DFT results

4H-SiC, Ru interstitial (Ru_i), total magnetic moment 1 μB for q = +1 and 0 μB for q = 0, metastable configuration at q = 0 | HISS (remark: one charge is never the lowest (negative U); this method missed its lab check) | (+/0) thermodynamic transition level above the valence band edge: 3.10 eV | (+/0) thermodynamic transition level below the conduction band edge: 0.58 eV
alpha-quartz SiO2 (space group P3221), N on O's site next to interstitial Li, net spin 1 μB at charge -1 and 0 μB at charge -2, in a metastable form at charge -2 | r2SCAN (remark: one charge is never the lowest (negative U); the pair isn't bound at some charges; this method missed its lab check) | (-/2-) thermodynamic transition level above the valence band edge: 6.34 eV | (-/2-) thermodynamic transition level below the conduction band edge: 0.27 eV